{"compound": "HgPdCl4", "space_group": "P-42_1m", "method": "HSE06", "theoretical VBM–CBM gap [eV]": 2.3}